First-principles data

* MgCuAl in Imma: HISS average volume per atom 16 Å^3/atom